| Compound | Symmetry | Case | Theory | Remark | Result |
|---|---|---|---|---|---|
| NbCoGe(110) | F$\bar{4}$3m | 18.0 Å slab | r2SCAN+rVV10 | doubtful: the gap is so narrow that the bands may be crossed or inverted | calculated min. direct gap 0.138 eV |
| RbCaCl3 | R3c | (11-20) surface, 15.1 Å film | DFT (PBEsol) | - | calculated min. direct gap 4.932 eV |
| layered perovskite strontium orthotitanate(100) | - | 7.7 Å slab | HSE06 hybrid DFT | - | calculated min. direct gap 4.100 eV |
| CuBSSe(010) | Cc | 14.4 Å slab | HISS | - | calculated min. direct gap 2.884 eV |
| SrGaAlSe4 | P4/nbm | (101) surface, 4.8 Å film | BEEF-vdW | - | calculated min. direct gap 2.458 eV |
| Mg$_{2}$AgInS$_{4}$(010) | Cm | 8.1 Å slab | r2SCAN meta-GGA | - | calculated min. direct gap 1.916 eV |
| Ga$_{3}$AlPAs$_{3}$ | P3m1 | - | HISS+SOC | - | calculated min. direct gap 1.868 eV |
| InAlBP$_{3}$(11$\bar{2}$0) | P3m1 | 9.3 Å slab | DFT-LDA | - | calculated min. direct gap 0.749 eV |
| RbSnCl$_{3}$ (rubidium tin trichloride) | Amm2 | (010) facet, 7.6 Å slab | HSE06 hybrid DFT | doubtful: the cells may differ in a second way, such as a distortion that only some of them made, so their differences needn't come from the stated change | calculated min. direct gap 3.646 eV |
| AgCuF$_{6}$(11$\bar{2}$0) | R$\bar{3}$ | 7.9 Å slab | HSE06 hybrid DFT | - | calculated min. direct gap 1.322 eV; maximum spin magnetic moment on a single atom 0.066 μB |
| SrGaN(100) | P4/nmm | 5.7 Å slab | HSEsol | - | calculated min. direct gap 1.343 eV |
| SrMgSe2 | R-3m | (10-10) surface, 9.5 Å film | HSE06 hybrid DFT | doubtful: the cells may differ in a second way, such as a distortion that only some of them made, so their differences needn't come from the stated change | calculated min. direct gap 1.711 eV |
| CdZn$_{2}$S$_{2}$Te(11$\bar{2}$0) | P3m1 | 10.2 Å slab | WC | - | calculated min. direct gap 1.512 eV |
| BaCuAs(001) | P2$_{1}$3 | 6.6 Å slab | HSEsol | - | calculated min. direct gap 1.718 eV |
| CuHgSI | Pna21 | - | HSEsol | - | calculated min. direct gap 1.696 eV |
| Ge$_{6}$TeSe$_{5}$(010) | Cm | 17.8 Å slab | PBE0@PBE | - | calculated min. direct gap 1.581 eV |